compound  symmetry  theory  result
MgVBrCl3  P2/m  r²SCAN+U  E_form -1.7 eV/atom
orthorhombic Rb2Co2O5  Cmc21  r²SCAN+U  E_form -1.2 eV/atom
orthorhombic Rb2PdAs2  Cmcm  r²SCAN  computed VBM–CBM gap 1.1 eV
tetragonal Mg2RhH5  P4/nmm  r²SCAN  net spin moment 0.0 μ_B/atom